Computed values

According to PET-OMat-S (machine-learned potential), delta-HfN (remark: without LO-TO splitting) has a highest phonon wavenumber at q = 0 (without LO–TO splitting) of 474 cm⁻¹.